Simulation summary

compound & symmetry & case & theory & remark & result \\
\hline
BN & F-43m & In on B's site, neutral, 1e20 defects/cm³ & HSE06 (partly with r2SCAN force constants) + T-matrix and Boltzmann transport & the same calculation in r2SCAN missed its lab check; from a small supercell, whose images affect the defect strongly & phononic thermal conductivity k$_{ph}$ at 200 K 398 W/(m·K); phononic thermal conductivity k$_{ph}$ at 400 K 301 W/(m·K); phononic thermal conductivity k$_{ph}$ at 600 K 266 W/(m·K) \\
an O vacancy near the interface of amorphous Al2O3 on amorphous In3GaZn2O8 & - & 4.2 Å into the amorphous In3GaZn2O8 from interface 2, at a site bonded to 3 In & HSE06 & one site in one model & total spin magnetic moment (q = +1) 1 μ_B; d$_{min}$(In–In) across the vacancy, q = +1 3.30 Å; highest Hirshfeld atomic spin density, on In, q = +1 0.27 μ_B \\